Simulation summary

HSE06 gives PbPtTh [F-43m, No. 216] a theoretical band gap of 0.51 eV. HSE06 gives BiCsF6 [R-3, No. 148] a theoretical band gap of 5.69 eV.